Calculated properties

compound, case, functional, remark, force F exerted on the projectile [eV/Å], d(projectile–nearest Hf) [Å], projectile depth coordinate measured from the host's highest atom (positive into the solid) [Å], E_kin of the projectile [eV]
pristine monoclinic HfO2(-111), "one impact of a neutral 25 eV H atom, incident along the normal, aimed at a point 0.1 Å from the highest Hf atom, on a line that passes 1.69 Å from O at the top and 0.10 Å from Hf 0.9 Å below the top, slab at 0 K, at the moment of the greatest force on the projectile", r²SCAN molecular dynamics, "one trajectory, not a mean", 97.7, 0.84, 0.07, 0.68